Compound & Symmetry & Theory & Result & experiment \\
\hline
double perovskite barium indium tantalate & - & r2SCAN meta-GGA & electron density-of-states effective mass 8.70 mₑ; electron effective mass in the lightest direction 2.62 mₑ; heaviest principal electron mass 2.62 mₑ; energy separation to the next conduction band at the CBM 0.18 eV; hole density-of-states effective mass 7.10 mₑ; hole effective mass in the lightest direction 2.14 mₑ & - \\
AcAsO4 & I41/a & r2SCAN meta-GGA & electron density-of-states effective mass 0.40 mₑ; electron effective mass in the lightest direction 0.38 mₑ; heaviest principal electron mass 0.42 mₑ; energy separation to the next conduction band at the CBM 1.89 eV; hole density-of-states effective mass 12.34 mₑ; hole effective mass in the lightest direction 5.25 mₑ & - \\
tetragonal AgHg2AsBr2 & I-42d & r2SCAN meta-GGA & electron density-of-states effective mass 0.15 mₑ; electron effective mass in the lightest direction 0.15 mₑ; heaviest principal electron mass 0.18 mₑ; energy separation to the next conduction band at the CBM 3.08 eV; hole density-of-states effective mass 1.16 mₑ; hole effective mass in the lightest direction 1.09 mₑ & - \\
Y$_{4}$N$_{2}$S$_{3}$ & C2/m & r²SCAN+rVV10 & electron density-of-states effective mass 2.21 mₑ; electron effective mass in the lightest direction 0.45 mₑ; heaviest principal electron mass 8.56 mₑ; energy separation to the next conduction band at the CBM 1.55 eV; hole density-of-states effective mass 1.11 mₑ; hole effective mass in the lightest direction 0.37 mₑ & - \\
half-Heusler lithium zinc antimonide & - & r2SCAN meta-GGA & electron density-of-states effective mass 1.27 mₑ; electron effective mass in the lightest direction 0.29 mₑ; heaviest principal electron mass 0.29 mₑ; energy separation to the next conduction band at the CBM 0.20 eV; hole density-of-states effective mass 0.97 mₑ; hole effective mass in the lightest direction 0.26 mₑ & - \\
Cs3Mn2GeCl9 & R3m & r²SCAN+rVV10 & electron density-of-states effective mass 5.30 mₑ; electron effective mass in the lightest direction 4.92 mₑ; energy separation to the next conduction band at the CBM 0.16 eV; hole density-of-states effective mass 7.82 mₑ; hole effective mass in the lightest direction 6.16 mₑ; vertical energy spacing from the valence band edge to the next band below 0.23 eV & - \\
Cu$_{4}$SI$_{2}$ & P-3m1 & r²SCAN+D4 & electron density-of-states effective mass 0.16 mₑ; smallest vertical gap to the next band up among states near the conduction band edge 2.00 eV; electron effective mass in the lightest direction 0.11 mₑ; heaviest principal electron mass 0.49 mₑ; energy separation to the next conduction band at the CBM 2.06 eV; hole density-of-states effective mass 2.13 mₑ & - \\
AgMgInBr$_{6}$ & P312 & r2SCAN meta-GGA & electron density-of-states effective mass 0.46 mₑ; electron effective mass in the lightest direction 0.46 mₑ; heaviest principal electron mass 0.51 mₑ; energy separation to the next conduction band at the CBM 2.19 eV; hole density-of-states effective mass (r2SCAN) 8.61 mₑ; hole effective mass in the lightest direction 1.47 mₑ & - \\
Ca$_{4}$GeS$_{5}$ & P2$_{1}$/m & r²SCAN+rVV10 & electron density-of-states effective mass 0.99 mₑ; electron effective mass in the lightest direction 0.16 mₑ; heaviest principal electron mass 7.25 mₑ; energy separation to the next conduction band at the CBM 0.64 eV; hole density-of-states effective mass 1.64 mₑ; hole effective mass in the lightest direction 0.20 mₑ & - \\
CaPbSb$_{2}$Br$_{4}$ & P3m1 & r²SCAN+rVV10 & electron density-of-states effective mass 0.40 mₑ; electron effective mass in the lightest direction 0.25 mₑ; heaviest principal electron mass 2.04 mₑ; energy separation to the next conduction band at the CBM 0.53 eV; hole density-of-states effective mass 3.60 mₑ; hole effective mass in the lightest direction 3.15 mₑ & - \\
zinc phosphorus triselenide & P-31m & r²SCAN+rVV10 & electron density-of-states effective mass 0.21 mₑ; electron effective mass in the lightest direction 0.15 mₑ; heaviest principal electron mass 0.45 mₑ; energy separation to the next conduction band at the CBM 1.17 eV; hole density-of-states effective mass 1.04 mₑ; hole effective mass in the lightest direction 0.42 mₑ & - \\
TlFeSe$_{2}$ & C2/m & r²SCAN+rVV10 & electron density-of-states effective mass 4.12 mₑ; electron effective mass in the lightest direction 1.99 mₑ; heaviest principal electron mass 5.57 mₑ; energy separation to the next conduction band at the CBM 0.09 eV; hole density-of-states effective mass 2.18 mₑ; hole effective mass in the lightest direction 0.86 mₑ & - \\
W$_{2}$KrS$_{4}$ & P-6m2 & r²SCAN+rVV10 & electron density-of-states effective mass 1.93 mₑ; electron effective mass in the lightest direction 0.32 mₑ; energy separation to the next conduction band at the CBM 0.23 eV; hole density-of-states effective mass 1.44 mₑ; hole effective mass in the lightest direction 1.33 mₑ; maximum eigenvalue of the hole effective-mass tensor 1.50 mₑ & - \\
corderoite (Hg$_{3}$S$_{2}$Cl$_{2}$) & - & r²SCAN+rVV10 & electron density-of-states effective mass 0.36 mₑ; electron effective mass in the lightest direction 0.37 mₑ; heaviest principal electron mass 0.37 mₑ; energy separation to the next conduction band at the CBM 0.85 eV; hole density-of-states effective mass 9.06 mₑ; hole effective mass in the lightest direction 2.38 mₑ & - \\
Mg$_{3}$Ga$_{4}$Se$_{9}$ & P-3m1 & r²SCAN+rVV10 & electron density-of-states effective mass 0.16 mₑ; electron effective mass in the lightest direction 0.13 mₑ; heaviest principal electron mass 0.26 mₑ; energy separation to the next conduction band at the CBM 0.36 eV; hole density-of-states effective mass 4.21 mₑ; hole effective mass in the lightest direction 1.52 mₑ & - \\
MnGe$_{3}$Te$_{4}$ & P3m1 & r²SCAN+rVV10 & electron density-of-states effective mass 1.59 mₑ; electron effective mass in the lightest direction 0.45 mₑ; heaviest principal electron mass 1.40 mₑ; energy separation to the next conduction band at the CBM 0.16 eV; hole density-of-states effective mass 0.07 mₑ; hole effective mass in the lightest direction 0.04 mₑ & - \\
LuCrSeS & Cm & r2SCAN meta-GGA & electron density-of-states effective mass 1.21 mₑ; electron effective mass in the lightest direction 0.43 mₑ; heaviest principal electron mass 4.79 mₑ; energy separation to the next conduction band at the CBM 0.92 eV; hole density-of-states effective mass 1.46 mₑ; hole effective mass in the lightest direction 1.17 mₑ & - \\
Li$_{2}$Cd$_{2}$AlP$_{3}$ & Imm2 & r2SCAN meta-GGA & electron density-of-states effective mass 0.47 mₑ; electron effective mass in the lightest direction 0.24 mₑ; heaviest principal electron mass 0.62 mₑ; energy separation to the next conduction band at the CBM 1.03 eV; hole density-of-states effective mass 0.63 mₑ; hole effective mass in the lightest direction 0.18 mₑ & - \\
nickel orthogermanate & Fd-3m & r²SCAN+U & electron density-of-states effective mass 0.34 mₑ; smallest vertical gap to the next band up among states near the conduction band edge 0.82 eV; electron effective mass in the lightest direction 0.35 mₑ; heaviest principal electron mass 0.35 mₑ; energy separation to the next conduction band at the CBM 0.92 eV; hole density-of-states effective mass 4.17 mₑ & - \\
orthorhombic indium(II) sulfide & Pnnm & r2SCAN meta-GGA & electron density-of-states effective mass 0.48 mₑ; electron effective mass in the lightest direction 0.16 mₑ; heaviest principal electron mass 0.44 mₑ; energy separation to the next conduction band at the CBM 1.02 eV; hole density-of-states effective mass 0.67 mₑ; hole effective mass in the lightest direction 0.29 mₑ & electron mass = 0.4 m_e (orthorhombic) \\
TlLuSe$_{2}$ & R-3m & r²SCAN+rVV10 & electron density-of-states effective mass 2.27 mₑ; electron effective mass in the lightest direction 0.57 mₑ; heaviest principal electron mass 1.05 mₑ; energy separation to the next conduction band at the CBM 0.32 eV; hole density-of-states effective mass 0.31 mₑ; hole effective mass in the lightest direction 0.15 mₑ & - \\
NbS$_{2}$Cl$_{2}$ & C2/m & r²SCAN+D4 & electron density-of-states effective mass 2.44 mₑ; smallest vertical gap to the next band up among states near the conduction band edge 0.43 eV; electron effective mass in the lightest direction 1.25 mₑ; heaviest principal electron mass 3.98 mₑ; energy separation to the next conduction band at the CBM 0.63 eV; hole density-of-states effective mass 4.22 mₑ & - \\
CsAuIBr$_{2}$ & I4/mmm & r²SCAN+rVV10 & electron density-of-states effective mass 1.54 mₑ; electron effective mass in the lightest direction 0.16 mₑ; energy separation to the next conduction band at the CBM 2.74 eV; hole density-of-states effective mass 0.89 mₑ; hole effective mass in the lightest direction 0.16 mₑ; maximum eigenvalue of the hole effective-mass tensor 1.38 mₑ & - \\
vacancy-ordered double perovskite Rb2HfBr6 & Fm-3m & r²SCAN+rVV10 & electron density-of-states effective mass 7.51 mₑ; electron effective mass in the lightest direction 1.63 mₑ; heaviest principal electron mass 1.67 mₑ; hole density-of-states effective mass 5.71 mₑ; hole effective mass in the lightest direction 1.43 mₑ; maximum eigenvalue of the hole effective-mass tensor 1.52 mₑ & - \\